Q: What does r2SCAN with HSE06's shift give for Ge₀.₁₄Te₀.₁₄Se₀.₅₈S₀.₁₄ glass (remark: a learned potential made the glass)?
A: The optical constant n at 1550 nm is 2.669.

Q: What does r2SCAN with HSE06's shift give for Ge₀.₂₂Se₀.₁₃S₀.₆₅ glass (remark: a learned potential made the glass)?
A: The optical constant n at 1550 nm is 2.102.

Q: What does r2SCAN+rVV10 give for Al₀.₅₈Si₀.₃₇Hf₀.₀₅O₁.₇₁ glass (remark: a learned potential made the glass)?
A: The mass density is 3.061 g/cm3, the elastic modulus is 106 GPa, the average cation coordination is 4.32, the bond length (mean) is 1.759 angstrom and the formation energy per atom is -3.11 eV/atom.

Q: What does HSE give for Si₀.₆₇Ta₀.₃₃O₂.₁₇ glass (remark: a learned potential made the glass)?
A: The computed gap with tail states is 5.29 eV.